Calculated properties

- Ca$_2$O$_8$Sb$_2$Zn (C2/m, no. 12): r2SCAN+rVV10 ΔH$_f$ -2.24 eV atom⁻¹
- BaF$_4$Pd (P4$_2$/mmc, no. 131), element: F: an NMR calculation (GIPAW in r2SCAN-L, calibrated on measured shifts) mean ¹⁹F NMR shift -327 ppm
- rhombohedral Rb$_3$LiBr$_4$ (R$\bar{3}$c): r2SCAN+rVV10 average volume per atom 35.9 Å³/atom
- zinc-blende beryllium oxide, temperature: 300, grain: 20: r2SCAN+rVV10 lattice thermal conductivity κ$_L$ in the c direction at 300 K from the phonon BTE with the r2SCAN functional 470.58 W m-1 K-1 [experimental value: BeO (P63mc): thermal conductivity = 260 W/(m K) (ceramic, 293 K)]
- As$_2$Se$_5$ (arsenic pentaselenide) (Fdd2, no. 43): r2SCAN+rVV10 magnetization M 0.00 μB/atom
- BeLa$_2$O$_4$ (P2$_1$/c, no. 14): r2SCAN calculated E$_{gap}$ 4.46 eV
- MnO$_4$Ti (Cmmm, no. 65), double counting: following, bands: pbesol, kelvin: 600, wavelength: 633: PBEsol+DMFT at 600 K with no U on the anions, paramagnetic, at long wavelengths long-wavelength refractive index from DMFT 2.92
- Au2Cd3 (Cmcm), (001) surface: r2SCAN workfunction 4.45 eV
- GaSnBi (R3m): r2SCAN+rVV10 shear elastic modulus 18 GPa, Young's modulus 48 GPa
- AlS (aluminum monosulfide) (P2/m, no. 10): r2SCAN compression modulus 32 GPa
- BaBi2O6 (P-31m): HSE06 calculated E$_{gap}$ 2.81 eV [experimental value: optical gap = 1.93 eV (diffuse reflectance)]
- BeMgO$_4$Zn$_2$ (I$\bar{4}$2m, no. 121): r2SCAN compression modulus 158 GPa
- NiOs$_5$Re$_4$ (Amm2, no. 38): r2SCAN magnetization M 0.00 μB/atom
- orthorhombic MgSiN2 (Pna21): r2SCAN high-frequency dielectric constant 4.07, min. optical phonon freq. (Γ point) 223 cm-1, maximum zone-center phonon frequency with LO-TO splitting 1038 cm-1
- AsCdMgPZn (P3m1, no. 156): HSE06 calculated E$_{gap}$ 1.01 eV
- Ge$_2$O$_6$Te (P$\bar{3}$1m, no. 162), gap: G0W0: G0W0@r2SCAN calculated smallest direct gap from G₀W₀, neglecting the electron–hole interaction 3.52 eV
- quaternary Heusler VMnCoAl (F-43m): r2SCAN magnetization M 0.00 μB/atom
- AlAu$_2$Y (Fm$\bar{3}$m, no. 225): r2SCAN mass density 10.83 g/cc, ΔE vs. competing phases 97 meV per atom, E$_{coh}$ 4.37 eV atom⁻¹, electronic density of states at the Fermi level N(E$_F$) 0.40 per eV per atom
- CsAgSe (P63/mmc): r2SCAN+rVV10 average volume per atom 31.6 Å³/atom
- As$_2$S$_{10}$Zn$_5$ (C2, no. 5): r2SCAN magnetization M 0.00 μB/atom
- HfMg$_2$Zr$_2$ (I4/mmm, no. 139): r2SCAN mass density 6.01 g/cc, ΔE vs. competing phases -4 meV per atom, E$_{coh}$ 4.27 eV atom⁻¹, electronic density of states at the Fermi level N(E$_F$) 0.69 per eV per atom
- AlF$_6$Ga (Imma, no. 74): r2SCAN clamped-ion permittivity ε$_∞$ computed with the r2SCAN functional 1.77
- (10$\bar{1}$)-oriented La$_2$N$_4$OSi$_2$ surface (P2$_1$, no. 4): PBEsol E$_{surf}$ 1.18 J/m2
- (105)-oriented GeSi$_9$Ta$_2$W$_3$ surface (I4mm, no. 107): r2SCAN+rVV10 E$_{surf}$ 2.47 J/m2